| Crystal | Symmetry | System | Method | Energy relative to the unstrained cell [meV/atom] | Mean in-plane stress, positive in tension [GPa] |
|---|---|---|---|---|---|
| LaCu2BiO2Se2 | #99 | +1.5% equibiaxial strain in (100), other strain components zero | DFT-r2SCAN | 4.473 | 2.591 |